Simulation summary

Mn3Fe2Se6 [C2] was studied in r2SCAN meta-GGA, where its mass density equals 4.61 g/cc and its energy of cohesion equals 3.77 eV per atom.

Be16Ni7W6 [Fm-3m] (ISPIN = 1) was studied in r2SCAN meta-GGA, where its mass density equals 9.63 g/cc, its energy of cohesion equals 5.15 eV per atom and its DOS at EF equals 0.386 per eV per atom.

Within r2SCAN+rVV10, AlCrO3 [R-3] is found to have a mass density of 4.67 g/cc, an energy above the lowest-energy combination of other phases of 17 meV per atom and an energy of cohesion of 6.12 eV per atom.

Within r2SCAN+rVV10, Rb2S4Zn3 [Ibam] is found to have a mass density of 3.90 g/cc, an energy above the lowest-energy combination of other phases of -28 meV per atom and an energy of cohesion of 3.27 eV per atom.

AlLiO6V4 [C2/m] was studied in r2SCAN+U, where its mass density equals 4.89 g/cc and its energy above the lowest-energy combination of other phases equals 43 meV per atom.

Within r2SCAN+rVV10, rock-salt CaO [Fm-3m] is found to have a mass density of 3.41 g/cc and an energy of cohesion of 5.81 eV per atom. Experimentally, it has a density of 3.37 g/cm³ (298 K) and a cohesive energy of 258 kcal/mol, or 5.59 eV per atom (298 K).

Within r2SCAN+rVV10, Tl3PO4 [Fm-3m] is found to have a mass density of 8.22 g/cc, an energy above the lowest-energy combination of other phases of 89 meV per atom and an energy of cohesion of 4.36 eV per atom.

Within DFT (PBE), BNi2PTa2 [P2_1/m] is found to have a mass density of 11.97 g/cc, an energy above the lowest-energy combination of other phases of 14 meV per atom, an energy of cohesion of 6.61 eV per atom and a DOS at EF of 0.48 per eV per atom.